First-principles data

Q: What does r²SCAN with HSE06 band edges give for S on Ga's site in chalcopyrite AgGaS2 [I-42d]?
A: The zero-phonon line energy E_ZPL for capture of an electron by the defect with charge 0 is 1.13 eV, the dFC (electron capture, initial charge state 0) is 0.23 eV, the mean phonon energy ħω for electron capture at q = 0 is 29 meV, the classical electron capture barrier ΔEb (initial charge 0) is 0.91 eV, the photoluminescence peak energy for radiative recombination of a conduction-band electron with the defect in charge state 0 is 0.91 eV and the spectral width of the emission at T = 300 K (e⁻ capture, initial q = 0) is 0.27 eV.

Task: estimate the r²SCAN+rVV10 with HSE06 band edges result for selenium-site nitrogen (N_Se) in rhombohedral Zn3In2Se6 [R3, No. 146] (site 3a: 0 0 0.3) (remark: further charges may be stable).
Answer: zero-phonon line energy E_ZPL for capture of an electron by the defect with charge 0 1.47 eV, dFC (electron capture, initial charge state 0) 0.41 eV, mean phonon energy ħω for electron capture at q = 0 19 meV, lower bound to the Huang-Rhys S factor for electron capture at a centre in charge state 0 21.5, classical electron capture barrier ΔEb (initial charge 0) 0.69 eV and photoluminescence peak energy for radiative recombination of a conduction-band electron with the defect in charge state 0 1.06 eV

Task: estimate the r²SCAN with HSE06 band edges result for O vacancy in BaZnO2 [P3121] (remark: further charges may be stable).
Answer: E_ZPL (hole capture, initial charge +1) 2.01 eV, reorganisation energy λ for hole capture by a centre of charge +1 1.01 eV, mean phonon energy ħω for hole capture at q = +1 35 meV, Huang–Rhys factor (lower bound) for hole capture in the +1 charge state 28.6, classical energy barrier for hole capture by multiphonon emission at charge +1 0.25 eV and PL band maximum ħω_max for radiative capture of a VBM hole in charge state +1 1.01 eV

Q: What does r²SCAN with HSE06 band edges give for a copper interstitial (Cu_i) in wurtzite beryllium telluride?
A: The E_ZPL (hole capture, initial charge 0) is 1.99 eV, the reorganisation energy λ for hole capture by a centre of charge 0 is 0.18 eV, the mean phonon energy ħω for hole capture at q = 0 is 51 meV, the Huang–Rhys factor (lower bound) for hole capture in the 0 charge state is 3.6, the classical energy barrier for hole capture by multiphonon emission at charge 0 is 4.43 eV and the PL band maximum ħω_max for radiative capture of a VBM hole in charge state 0 is 1.81 eV.